Relaxed structures from a DFT study of interstitial H near the interface of amorphous HfO2 on amorphous Al2O3

They can include metastable forms and reference structures, such as a clean host or a free molecule. Learned potentials proposed many of the starting structures, and made any amorphous part.

A periodic cell (Al52HHf40O158, charge +1), relaxed in r2SCAN:
251
Lattice="11 0 0 0 11 0 0 0 23.3476" pbc="T T T"
Al 3.314 7.164 0.019
O 0.764 4.517 0.153
Hf 0.056 6.555 0.25
Hf 1.199 9.503 0.336
Hf 4.703 2.3 0.445
O 2.427 0.169 0.533
O 9.68 3.079 0.511
O 3.766 5.456 0.527
O 7.114 7.247 0.642
Hf 8.178 1.843 0.807
Hf 4.516 9.993 0.972
O 10.049 8.229 1.148
Hf 8.063 8.938 1.077
O 1.746 7.607 1.173
O 4.424 7.831 1.329
O 8.596 10.979 1.47
O 7.486 4.966 1.592
O 0.997 1.941 1.675
Hf 5.368 5.829 1.847
O 6.315 9.823 1.8
O 4.41 1.155 2.015
O 5.069 3.764 1.958
O 10.193 5.643 2.016
Hf 0.075 3.768 2.15
O 0.882 9.863 2.349
O 7.068 1.766 2.623
O 3.44 9.935 2.66
Hf 2.35 0.725 2.751
O 1.651 4.41 3.041
Hf 2.892 7.999 3.072
Hf 10.661 8.34 3.14
O 8.442 9.03 3.163
Hf 8.437 5.261 3.332
O 3.908 6.285 3.324
Hf 7.382 10.887 3.358
O 9.543 3.475 3.529
O 6.596 6.458 3.496
Hf 5.285 2.633 3.658
O 1.173 7.181 3.712
O 3.475 1.83 4.138
O 9.42 6.963 4.181
O 7.081 3.969 4.341
O 1.25 0.866 4.434
O 8.956 0.556 4.484
O 4.499 4.227 4.61
Hf 2.6 5.158 4.592
Hf 7.459 7.932 4.729
O 6.353 9.751 4.728
Hf 8.38 2.507 5.042
O 3.204 8.511 4.971
O 10.767 9.16 4.973
O 6.438 1.565 5.158
Hf 10.757 0.112 5.464
O 1.889 3.519 5.565
Hf 5.714 5.551 5.626
O 7.746 6.044 5.745
O 5.752 7.58 5.864
Hf 4.636 9.28 6.015
O 4.163 0.26 6.084
Hf 2.618 1.635 6.085
O 10.057 5.082 6.112
O 1.332 6.052 6.055
Hf 10.531 7.18 6.067
O 10.28 2.083 6.179
O 8.575 8.603 6.221
O 3.815 5.848 6.487
O 1.409 0.031 6.819
O 8.098 3.173 6.905
O 4.325 2.817 6.994
Hf 0.636 4.143 7.014
Hf 5.643 1.244 7.169
O 0.918 8.209 7.309
O 9.891 10.627 7.402
O 7.718 0.823 7.502
O 6.271 5.008 7.514
Hf 8.416 5.109 7.468
Hf 2.56 6.951 7.637
Hf 7.909 9.835 7.569
O 5.867 10.115 7.69
O 1.599 2.443 7.835
O 9.595 6.916 7.843
O 3.694 8.692 7.848
Hf 9.416 1.798 8.068
Hf 0.632 9.945 8.328
O 10.066 3.809 8.411
O 1.485 5.364 8.428
Hf 4.866 4.038 8.598
O 3.857 0.797 8.67
O 5.988 2.368 8.911
O 4.101 5.902 9.325
O 10.991 0.832 9.364
O 8.378 9.23 9.359
Hf 4.281 9.943 9.406
O 8.358 5.477 9.528
Hf 2.202 1.67 9.605
O 3.176 3.525 9.698
O 2.105 10.346 9.734
Hf 9.413 7.333 9.833
O 10.983 8.684 9.892
O 8.855 2.184 9.993
O 2.251 7.321 10.01
O 5.778 8.44 10.035
Hf 2.178 5.237 10.297
O 5.866 10.943 10.402
Hf 9.582 4.057 10.49
O 0.773 3.802 10.552
O 5.614 3.978 10.788
Hf 5.593 1.89 10.859
Hf 4.485 7.173 10.872
O 10.509 6.051 10.98
Hf 7.25 9.602 11.056
O 3.713 1.493 11.244
O 3.631 9.007 11.25
Hf 10.183 0.874 11.281
Hf 1.503 8.962 11.298
O 8.339 7.83 11.474
O 1.277 1.468 11.592
O 8.252 0.261 11.768
O 8.271 4.445 12.046
Al 6.547 4.729 12.022
O 10.162 2.725 12.125
O 3.191 5.992 12.121
O 6.072 6.455 12.082
O 10.965 10.142 12.078
Al 0.863 3.207 12.226
Al 2.729 1.223 12.723
O 6.469 2.046 12.692
Al 10.646 6.286 12.731
O 0.956 7.533 12.826
Al 7.451 7.316 12.961
O 6.821 9.074 12.985
O 0.65 4.847 13.091
O 2.119 10.441 13.203
Al 8.122 1.301 13.331
O 2.247 2.951 13.343
H 4.568 5.64 13.535
O 4.229 0.645 13.648
O 9.016 6.338 13.57
Al 2.41 6.76 13.552
O 9.822 0.72 13.689
O 6.586 4.511 13.833
Al 0.328 10.656 13.858
Al 8.381 4.51 13.966
O 3.478 8.141 14.01
Al 5.634 1.503 14.182
Al 3.564 10.011 14.247
O 8.628 2.78 14.305
O 7.019 0.434 14.528
O 4.507 5.739 14.502
Al 1.55 4.105 14.668
O 6.724 7.287 14.733
Al 6.835 9.671 14.657
O 0.892 1.196 14.854
Al 10.234 2.101 14.905
Al 4.881 7.554 15.005
O 2.023 5.855 15.054
Al 5.542 4.466 15.223
O 5.154 9.457 15.244
O 10.836 9.617 15.206
O 10.849 3.809 15.31
O 5.281 2.698 15.465
O 8.229 9.145 15.609
O 8.417 5.168 15.783
O 3.095 10.812 15.779
Al 8.215 7.265 15.862
Al 2.199 1.345 16.028
O 2.422 3.197 15.975
O 9.995 7.047 16.181
O 9.697 1.197 16.331
Al 10.268 5.171 16.42
Al 9.323 10.395 16.352
Al 0.06 8.432 16.503
O 4.292 7.228 16.632
Al 2.335 6.258 16.816
O 5.891 4.869 16.917
Al 4.307 10.288 17.034
O 1.638 7.911 17.15
Al 5.561 2.309 17.25
O 0.763 5.486 17.323
O 7.284 2.832 17.4
Al 7.685 4.664 17.369
O 5.375 0.627 17.484
O 7.368 7.118 17.458
Al 8.571 1.647 17.579
O 10.347 9.667 17.63
O 8.024 10.98 17.588
O 2.532 1.538 17.733
Al 2.561 3.374 17.776
Al 5.614 7.551 17.775
O 9.6 4.388 17.928
O 3.222 5.141 17.906
O 5.489 9.26 17.953
O 2.932 10.065 18.206
O 4.444 3.127 18.428
Al 4.928 4.938 18.488
Al 6.774 10.308 18.616
Al 2.102 8.646 18.699
O 1.175 3.523 18.925
Al 0.192 5.035 19.01
O 7.641 5.129 19.101
O 9.178 2.051 19.154
O 5.326 6.561 19.164
Al 10.687 10.366 19.233
Al 2.68 0.506 19.259
Al 8.002 7.005 19.264
O 7.584 8.897 19.447
O 0.85 0.636 19.529
O 9.72 6.927 19.497
Al 8.839 3.842 19.611
O 0.683 8.992 19.691
O 1.125 6.265 19.942
O 3.075 7.917 19.937
O 6.7 0.44 20.083
Al 0.984 2.304 20.194
O 2.742 1.993 20.289
O 5.355 4.435 20.285
Al 3.972 3.205 20.417
O 9.448 10.765 20.395
Al 8.271 1.268 20.531
O 10.298 4.24 20.54
Al 0.002 7.558 20.464
O 3.789 10.65 20.528
Al 2.697 6.314 20.779
O 7.847 3.037 20.863
Al 5.742 6.106 20.987
O 7.265 7.023 20.987
O 2.978 4.536 21.12
Al 3.987 8.894 21.142
Al 7.247 8.768 21.17
Al 5.29 0.317 21.262
O 5.076 2.248 21.431
Al 6.398 3.496 21.65
O 5.661 9.396 21.552
O 4.334 6.973 21.715
O 0.483 2.416 21.909
Al 9.546 10.627 22.144
O 0.073 8.093 22.173
O 8.482 1.014 22.311
Al 10.39 3.878 22.355
O 6.421 5.112 22.401
O 1.945 6.358 22.423
O 8.382 9.312 22.429
O 9.453 5.544 22.719
O 3.119 8.972 22.776
Al 2.514 4.572 22.903
O 0.086 10.96 22.889
O 5.177 0.406 23.044
O 2.836 2.808 23.228
Al 1.357 1.559 23.282
O 6.632 2.739 23.305
Al 7.792 5.73 23.342

A periodic cell (Al52HHf40O158, charge -1), relaxed in r2SCAN:
251
Lattice="11 0 0 0 11 0 0 0 23.3476" pbc="T T T"
Al 7.789 5.755 0.004
Al 3.316 7.185 0.018
O 0.766 4.539 0.152
Hf 0.053 6.577 0.262
Hf 1.205 9.528 0.332
Hf 4.711 2.317 0.443
O 2.43 0.193 0.52
O 9.682 3.097 0.509
O 3.767 5.476 0.524
O 7.117 7.278 0.637
Hf 8.18 1.857 0.805
Hf 4.518 10.013 0.978
Hf 8.061 8.973 1.091
O 1.75 7.633 1.166
O 10.036 8.236 1.16
O 4.429 7.848 1.328
O 8.605 10.997 1.456
O 7.483 4.994 1.602
O 1.004 1.964 1.678
O 6.311 9.852 1.819
Hf 5.364 5.841 1.853
O 4.406 1.164 2.007
O 5.068 3.775 1.952
O 10.186 5.646 2.013
Hf 0.074 3.79 2.158
O 0.861 9.906 2.33
O 7.048 1.774 2.582
O 3.418 9.946 2.646
Hf 2.351 0.746 2.763
O 1.639 4.443 3.052
Hf 2.892 8.006 3.08
Hf 10.649 8.403 3.154
O 8.436 9.067 3.174
O 3.896 6.287 3.314
Hf 8.437 5.279 3.355
Hf 7.367 10.923 3.402
O 9.544 3.49 3.533
O 6.584 6.477 3.495
Hf 5.291 2.636 3.656
O 1.154 7.236 3.698
O 3.481 1.844 4.137
O 9.423 6.988 4.165
O 7.082 3.965 4.335
O 1.263 0.862 4.441
O 8.982 0.58 4.466
O 4.511 4.236 4.598
Hf 2.614 5.15 4.625
Hf 7.464 7.949 4.735
O 6.365 9.756 4.754
O 3.219 8.519 4.964
O 10.759 9.189 4.991
O 6.473 1.526 5.087
Hf 8.39 2.516 5.054
Hf 10.774 0.137 5.497
O 1.903 3.505 5.565
Hf 5.718 5.562 5.615
O 7.76 6.04 5.707
O 5.774 7.588 5.883
O 4.186 0.235 6.026
O 1.321 6.047 6.042
Hf 2.66 1.632 6.133
O 10.048 5.079 6.094
Hf 10.532 7.18 6.072
Hf 4.623 9.261 6.072
O 10.287 2.104 6.188
O 8.579 8.596 6.23
O 3.814 5.878 6.446
O 1.409 0.029 6.835
O 4.356 2.795 6.944
O 8.082 3.175 6.906
Hf 0.621 4.115 7.005
Hf 5.635 1.211 7.177
O 0.921 8.203 7.303
O 7.724 0.821 7.445
O 9.893 10.626 7.416
O 6.287 5.011 7.478
Hf 8.429 5.116 7.468
Hf 7.914 9.835 7.577
Hf 2.551 6.944 7.673
O 5.872 10.118 7.712
O 1.609 2.453 7.833
O 9.608 6.918 7.843
O 3.689 8.694 7.881
Hf 9.399 1.806 8.089
O 10.042 3.814 8.415
O 1.53 5.284 8.385
Hf 0.637 9.921 8.353
O 3.765 0.746 8.549
Hf 4.919 4.041 8.61
O 5.9 2.245 8.922
O 10.998 0.832 9.349
O 4.099 5.901 9.267
O 8.353 9.241 9.368
O 8.356 5.502 9.504
Hf 4.272 9.983 9.482
Hf 2.181 1.626 9.599
O 3.247 3.47 9.753
O 2.086 10.323 9.756
O 2.158 7.273 9.903
Hf 9.377 7.325 9.865
O 10.948 8.685 9.903
O 8.827 2.166 9.98
O 5.762 8.481 10.022
Hf 2.19 5.194 10.285
O 5.825 0.015 10.493
O 5.893 4.094 10.46
Hf 9.477 4.057 10.546
O 0.751 3.814 10.566
Hf 4.542 7.12 10.845
Hf 5.489 2.044 10.934
O 10.444 6.05 11.035
Hf 7.213 9.64 11.078
O 3.642 1.326 11.16
O 3.597 8.921 11.227
Hf 10.217 0.818 11.275
Hf 1.494 8.841 11.32
O 8.289 7.84 11.473
O 1.251 1.459 11.59
O 8.338 0.182 11.788
O 3.178 5.963 11.989
O 10.11 2.685 12.094
O 8.138 4.425 12.058
Al 6.306 4.602 12.127
O 6.045 6.419 12.058
O 0.019 10.101 12.11
Al 0.818 3.178 12.227
H 4.848 3.468 12.427
O 6.642 2.006 12.619
Al 2.742 1.215 12.706
Al 10.711 6.271 12.782
O 1.095 7.436 12.833
Al 7.413 7.271 12.947
O 6.777 9.069 12.991
O 0.581 4.762 13.127
Al 8.196 1.31 13.319
O 2.15 10.498 13.256
O 2.192 2.901 13.358
O 4.303 0.67 13.584
O 9.036 6.333 13.571
Al 2.732 6.621 13.616
O 9.879 0.732 13.7
O 6.59 4.574 13.942
Al 0.374 10.668 13.885
Al 8.353 4.527 13.957
O 3.542 8.209 13.995
Al 5.684 1.597 14.103
Al 3.624 10.052 14.246
O 8.674 2.804 14.312
O 7.045 0.477 14.519
O 4.35 5.85 14.479
Al 6.836 9.713 14.647
Al 1.521 4.097 14.673
O 6.733 7.284 14.735
O 0.886 1.197 14.938
Al 10.252 2.111 14.945
Al 4.889 7.515 15.002
Al 5.336 4.569 15.136
O 1.938 5.854 15.065
O 10.841 9.626 15.214
O 5.188 9.502 15.304
O 5.242 2.739 15.419
O 10.868 3.791 15.398
O 8.231 9.165 15.595
O 8.449 5.195 15.81
Al 8.215 7.274 15.847
O 3.159 10.886 15.766
Al 2.236 1.384 16.031
O 2.454 3.233 15.979
O 9.991 7.071 16.204
O 9.671 1.198 16.341
Al 9.32 10.402 16.349
Al 10.268 5.185 16.446
Al 0.061 8.445 16.503
O 4.274 7.317 16.666
Al 2.322 6.278 16.799
O 5.837 4.886 16.877
Al 4.356 10.312 17.005
Al 5.537 2.36 17.188
O 1.633 7.932 17.152
Al 7.619 4.68 17.317
O 7.269 2.856 17.376
O 0.763 5.516 17.353
O 5.377 0.679 17.498
O 7.353 7.166 17.453
Al 8.536 1.655 17.568
O 10.345 9.683 17.636
O 8.016 10.983 17.597
O 2.529 1.577 17.744
Al 2.56 3.414 17.776
Al 5.605 7.602 17.782
O 3.21 5.183 17.918
O 9.636 4.404 17.969
O 5.487 9.305 18.013
O 2.946 10.092 18.182
O 4.436 3.164 18.425
Al 4.922 4.977 18.464
Al 6.781 10.332 18.64
Al 2.118 8.675 18.682
O 1.195 3.546 18.953
Al 0.188 5.041 19.018
O 9.155 2.066 19.138
O 7.626 5.15 19.055
Al 2.698 0.526 19.241
O 5.328 6.589 19.165
Al 7.994 7.028 19.244
Al 10.694 10.386 19.229
O 0.862 0.651 19.532
O 9.705 6.966 19.518
O 7.597 8.922 19.464
Al 8.833 3.868 19.581
O 0.696 9.013 19.688
O 3.07 7.935 19.935
O 1.108 6.275 19.966
O 6.706 0.461 20.101
Al 1.008 2.313 20.202
O 2.76 1.999 20.3
O 5.362 4.459 20.282
Al 3.983 3.226 20.396
O 9.46 10.792 20.395
Al 8.274 1.298 20.527
Al 0.002 7.585 20.465
O 3.796 10.662 20.523
O 10.281 4.252 20.551
O 7.844 3.067 20.849
Al 2.691 6.331 20.773
Al 5.739 6.125 20.979
O 7.264 7.033 20.98
O 2.985 4.553 21.118
Al 3.993 8.908 21.137
Al 7.252 8.775 21.179
Al 5.292 0.335 21.262
O 5.077 2.27 21.429
Al 6.398 3.522 21.644
O 5.666 9.407 21.556
O 4.334 6.993 21.712
O 0.495 2.438 21.913
Al 9.546 10.649 22.144
O 0.077 8.118 22.18
O 8.486 1.041 22.303
Al 10.389 3.899 22.355
O 6.419 5.136 22.406
O 1.949 6.377 22.424
O 8.384 9.334 22.434
O 9.451 5.569 22.727
O 3.127 8.992 22.773
Al 2.516 4.594 22.899
O 0.085 10.981 22.886
O 5.185 0.422 23.042
O 2.843 2.832 23.233
Al 1.366 1.584 23.286
O 6.638 2.761 23.296

A periodic cell (Al52HHf40O158, charge -1), relaxed in r2SCAN:
251
Lattice="11 0 0 0 11 0 0 0 23.3476" pbc="T T T"
Al 3.313 7.176 0.017
O 0.764 4.532 0.147
Hf 0.051 6.57 0.254
Hf 1.198 9.518 0.337
Hf 4.707 2.316 0.447
O 2.425 0.183 0.524
O 9.682 3.089 0.506
O 3.764 5.467 0.524
O 7.117 7.273 0.634
Hf 8.177 1.854 0.812
Hf 4.514 10.005 0.974
Hf 8.059 8.966 1.092
O 1.746 7.62 1.166
O 10.035 8.232 1.156
O 4.425 7.839 1.328
O 8.599 10.992 1.465
O 7.48 4.984 1.588
O 1.002 1.956 1.679
O 6.307 9.844 1.819
Hf 5.356 5.837 1.86
O 4.403 1.16 2.009
O 5.066 3.772 1.962
O 10.188 5.646 2.01
Hf 0.077 3.785 2.153
O 0.86 9.884 2.339
O 7.046 1.768 2.599
O 3.419 9.94 2.645
Hf 2.353 0.741 2.762
O 1.639 4.435 3.055
Hf 2.884 8.003 3.085
Hf 10.643 8.376 3.154
O 8.43 9.05 3.176
Hf 8.432 5.267 3.333
O 3.891 6.283 3.318
Hf 7.364 10.907 3.402
O 9.542 3.478 3.518
O 6.593 6.466 3.496
Hf 5.29 2.633 3.667
O 1.153 7.217 3.705
O 3.476 1.846 4.134
O 9.407 6.966 4.173
O 7.091 3.969 4.34
O 1.264 0.852 4.443
O 8.971 0.571 4.471
O 4.516 4.236 4.613
Hf 2.611 5.146 4.627
Hf 7.453 7.934 4.744
O 6.373 9.75 4.769
O 3.207 8.523 4.967
O 10.748 9.174 4.985
O 6.465 1.54 5.117
Hf 8.388 2.514 5.052
Hf 10.765 0.122 5.486
O 1.907 3.494 5.56
Hf 5.71 5.55 5.662
O 7.737 6.046 5.764
O 5.749 7.581 5.875
O 4.196 0.243 6.012
O 1.311 6.03 6.049
Hf 2.648 1.611 6.125
O 10.034 5.061 6.095
Hf 10.511 7.155 6.075
Hf 4.608 9.262 6.087
O 10.283 2.094 6.18
O 8.579 8.575 6.241
O 3.806 5.868 6.472
O 1.401 0.01 6.826
O 8.08 3.162 6.911
O 4.338 2.812 6.973
Hf 0.623 4.105 6.997
Hf 5.623 1.214 7.207
O 0.905 8.183 7.3
O 9.877 10.624 7.403
O 7.702 0.819 7.498
O 6.266 4.986 7.534
Hf 8.418 5.096 7.489
Hf 7.898 9.826 7.574
Hf 2.538 6.941 7.688
O 5.861 10.112 7.706
O 1.602 2.434 7.819
O 9.612 6.883 7.858
O 3.681 8.687 7.895
Hf 9.398 1.79 8.083
Hf 0.62 9.901 8.341
O 10.053 3.806 8.408
O 1.56 5.246 8.387
O 3.773 0.735 8.506
Hf 4.856 4.015 8.625
O 5.896 2.305 8.96
O 10.998 0.81 9.339
O 4.09 5.883 9.299
O 8.34 9.2 9.35
O 8.353 5.47 9.535
Hf 4.269 10.001 9.514
Hf 2.165 1.585 9.58
O 2.075 10.293 9.726
O 3.219 3.419 9.809
O 2.129 7.256 9.898
Hf 9.387 7.311 9.872
O 10.934 8.685 9.902
O 8.856 2.163 9.976
O 5.755 8.483 10.029
Hf 2.172 5.197 10.308
O 5.886 0.011 10.44
Hf 9.56 4.029 10.524
O 0.745 3.789 10.562
O 5.697 4.06 10.691
Hf 4.56 7.112 10.859
Hf 5.454 1.985 10.969
O 10.505 6.051 11.013
O 3.637 1.099 11.076
Hf 7.236 9.631 11.079
O 3.586 8.897 11.228
Hf 10.225 0.796 11.274
Hf 1.486 8.832 11.321
O 8.351 7.866 11.502
O 1.279 1.442 11.566
O 8.364 0.151 11.778
O 3.203 5.95 11.994
O 6.134 6.481 12.04
O 10.13 2.655 12.093
O 8.273 4.473 12.062
Al 6.526 4.73 12.054
O 0.022 10.09 12.116
Al 0.838 3.139 12.227
O 6.741 2.042 12.51
Al 2.79 1.159 12.672
H 4.618 2.781 12.731
Al 10.734 6.257 12.773
O 1.115 7.424 12.832
Al 7.472 7.334 12.987
O 6.796 9.091 13.011
O 0.618 4.746 13.102
Al 8.199 1.327 13.318
O 2.136 10.478 13.273
O 2.182 2.843 13.37
O 4.347 0.538 13.524
O 9.074 6.348 13.586
Al 2.753 6.611 13.62
O 9.872 0.722 13.708
Al 5.587 1.729 13.922
O 6.584 4.521 13.851
Al 0.371 10.662 13.899
Al 8.379 4.534 13.983
O 3.562 8.196 13.992
Al 3.628 10.025 14.246
O 8.692 2.814 14.309
O 6.981 0.567 14.467
O 4.376 5.848 14.459
Al 6.811 9.822 14.638
Al 1.529 4.081 14.667
O 6.753 7.236 14.733
O 0.869 1.177 14.968
Al 10.254 2.108 14.952
Al 4.915 7.513 15.002
Al 5.362 4.567 15.107
O 1.956 5.839 15.06
O 10.825 9.613 15.219
O 5.201 9.477 15.326
O 5.229 2.752 15.392
O 10.869 3.8 15.385
O 8.198 9.203 15.575
O 8.444 5.178 15.801
O 3.177 10.893 15.755
Al 8.199 7.316 15.863
Al 2.237 1.377 16.03
O 2.447 3.223 15.979
O 9.966 7.078 16.224
O 9.655 1.199 16.343
Al 9.317 10.403 16.349
Al 10.264 5.187 16.442
Al 0.054 8.441 16.513
O 4.271 7.304 16.659
Al 2.328 6.275 16.795
O 5.85 4.897 16.852
Al 4.359 10.31 17.002
Al 5.533 2.342 17.145
O 1.631 7.928 17.149
Al 7.621 4.665 17.309
O 0.76 5.521 17.345
O 7.259 2.85 17.361
O 5.383 0.669 17.506
O 7.343 7.19 17.458
Al 8.52 1.649 17.568
O 10.337 9.683 17.639
O 8.01 10.976 17.603
O 2.535 1.57 17.741
Al 2.569 3.405 17.771
Al 5.591 7.603 17.785
O 3.211 5.176 17.914
O 9.635 4.4 17.963
O 5.467 9.3 18.036
O 2.939 10.09 18.174
O 4.446 3.158 18.4
Al 4.929 4.967 18.442
Al 6.766 10.336 18.643
Al 2.116 8.673 18.679
O 1.199 3.542 18.944
Al 0.192 5.035 19.01
O 7.624 5.149 19.043
O 9.139 2.067 19.136
Al 2.699 0.522 19.236
O 5.322 6.577 19.16
Al 7.988 7.035 19.242
Al 10.692 10.387 19.231
O 0.863 0.65 19.53
O 9.697 6.969 19.52
O 7.59 8.928 19.471
Al 8.832 3.869 19.58
O 0.694 9.011 19.686
O 3.067 7.932 19.933
O 1.106 6.272 19.961
O 6.702 0.462 20.11
Al 1.012 2.312 20.198
O 2.765 1.998 20.292
O 5.366 4.448 20.271
Al 3.989 3.224 20.386
O 9.461 10.798 20.4
Al 8.27 1.298 20.532
O 10.285 4.248 20.545
Al -0.001 7.582 20.461
O 3.793 10.657 20.523
Al 2.69 6.325 20.768
O 7.852 3.072 20.861
Al 5.733 6.116 20.97
O 7.256 7.029 20.978
O 2.988 4.548 21.114
Al 3.988 8.903 21.136
Al 7.245 8.772 21.183
Al 5.286 0.334 21.265
O 5.075 2.269 21.432
Al 6.397 3.516 21.645
O 5.659 9.404 21.568
O 4.33 6.986 21.709
O 0.495 2.43 21.909
Al 9.541 10.647 22.146
O 0.077 8.113 22.178
O 8.48 1.037 22.311
Al 10.385 3.891 22.35
O 6.41 5.13 22.401
O 1.947 6.369 22.42
O 8.381 9.331 22.436
O 9.447 5.562 22.722
O 3.12 8.984 22.774
Al 2.515 4.586 22.893
O 0.08 10.976 22.894
O 5.176 0.422 23.045
O 2.838 2.824 23.234
Al 1.36 1.574 23.286
O 6.634 2.756 23.302
Al 7.782 5.752 23.339
